Simulation summary

| crystal | space group | case | method | largest long-lived d-shell local moment in the paramagnetic state [Bohr magnetons] | largest instantaneous d-shell magnetic moment [Bohr magnetons] | quasiparticle mass enhancement factor m*/m_b |
|---|---|---|---|---|---|---|
| ScCoBN | P4/nmm | (100) surface, 4.9 Å film | PBEsol+DMFT | 0.404 | 1.485 | 1.444 |